Calculated properties

We ran HSE06@PBE on a sheet of Janus SnSSe [P3m1] (2 layers) and found that its calculated min. direct gap is 1.936 eV.